Q: What does r²SCAN give for ordered Mg0.25Cd0.75S0.25Te0.75 (space group R3m, rhombohedral)?
A: The volume is 32 Å³ per atom.

Task: estimate the PET-OMAD-S (machine-learned potential) result for Al3GaSnSb2Te (space group Cm, monoclinic).
Answer: volume 29 Å³ per atom

Task: estimate the r2SCAN-L result for BaCaS2 (space group R-3m).
Answer: volume 27 Å³ per atom

Task: estimate the LDA result for K2PbSnSb2 (space group P3m1, trigonal).
Answer: volume 35 Å³ per atom